DFT results

Q: What does PBE0-D3(BJ) on r2SCAN+rVV10 geometries give for the reaction Si-CH3 + H2S → Si-SH + CH4 of one molecule with one Si-CH3 bond in porous organosilicate glass (SiCOH) with two methyl groups to three Si (modelled as Si27C18O45H54) (at one 1.84 Å bond picked for a low product, with the attacked Si bonded to 3 O and 1 C, and the leaving C to 3 H and 1 Si at angles of 109°, 111° and 113° to the bond) (remark: the glass is a bond-switching model)?
A: The calculated HOMO–LUMO gap at Γ of the initial molecule-free cell is 7.77 eV, the calculated cell bandgap at the Γ point with the molecule adjacent, prior to reaction is 6.60 eV, the calculated zone-centre energy gap of the cell at the reaction's saddle point is 5.69 eV and the calculated Γ-point electronic gap of the cell in the reaction's final state is 6.72 eV.

Task: estimate the optB86b-vdW on r2SCAN geometries result for substitutional Rh on the Ta site in tantalum hemicarbide (P3̄m1, No. 164) (rich limits set by the pure elements or spontaneous vacancies, ignoring other compounds) (remark: not checked against measurements).
Answer: dissolution energy of Rh from bulk Rh (Ta-rich) 1.80 eV and dissolution energy of Rh from bulk Rh (C-rich) 0.81 eV

Task: estimate the PBEsol + defect scattering theory result for the C-vacancy pair (Cᵢ–V_Rh) in metallic rhodium (Fm3̄m, No. 225).
Answer: residual resistivity increase per at.% of defects, dilute limit 4.29 μΩ cm per at.%

Task: estimate the HSE06 ΔSCF result for a Ga atom (bonded to 2 N at 1.91 to 1.94 Å and 1 Ga at 2.47 Å; 2.5 Å from the defect's centre; 1.4 Å into the GaN from the interface at the Ga face (0001) of GaN) at an N vacancy with added F (charge 0; 0.2 Å into the GaN from the interface at the Ga face (0001) of GaN) in a stack of SiO₂ on polar-face GaN (remark: atoms' shifts narrowly missed their lab check; one small model of the interface).
Answer: Ga 2p core-level shift relative to the mean binding energy inside defect-free GaN 0.25 eV

Q: What does r2SCAN+rVV10//rev-vdW-DF2 give for the reaction Ru(Me-amd)2(CO)2* → Ru(Me-amd)2(CO)* + CO* on Ru/Si-terminated CsCl-type RuSi(110) (Me-amd: N,N'-dimethylacetamidinate) (remark: the same calculation in rev-vdW-DF2 missed its lab check; the barrier may be too low, as DFT didn't follow the whole path)?
A: The reaction barrier measured from the adsorbed reactant is 0.01 eV and the apparent activation barrier, referenced to the gas-phase reactant is -1.51 eV.

Task: estimate the RPBE + a Boltzmann size-effect model result for LiIr₃ (Imm2, No. 44) (averaged over orientations, single crystal with fully diffuse surfaces) (remark: not checked against measurements; its bulk resistivity comes from a calculation that missed its lab check).
Answer: resistivity of a 5 nm wide square wire at 295 K 36.8 μΩ·cm, resistivity of a 10 nm wide square wire at 295 K 27.5 μΩ·cm, resistivity of a 20 nm wide square wire at 295 K 23.0 μΩ·cm and resistivity of a 50 nm wide square wire at 295 K 20.4 μΩ·cm

Task: estimate the DFT-r2SCAN result for substitutional Ir on the Ti site in rutile titania (P4₂/mnm, No. 136) (charge -1).
Answer: mean Bader charge per atom for 6 O atoms lying 2.0 Å from the defect center -1.07 e, mean Bader charge per atom for 2 Ti atoms lying 2.9 Å from the defect center 2.32 e, mean Bader charge per atom for 4 O atoms lying 3.5 Å from the defect center -1.17 e and mean Bader charge per atom for 3 O atoms lying 3.6 Å from the defect center -1.18 e

Q: What does rev-vdW-DF2 on r2SCAN+rVV10 geometries give for the reaction Ge-O + NH3 → Ge-NH2 + H-O of one molecule with one Ge-O bond in non-crystalline GeO₂ (at one 1.75 Å bond picked for a low transition state, with the attacked Ge bonded to 4 O, and the leaving O to 2 Ge at an angle of 160° to the bond) (remark: not checked against measurements; a learned potential made the glass)?
A: The ΔE(free molecule + empty glass → pre-reaction complex) is -1.09 eV.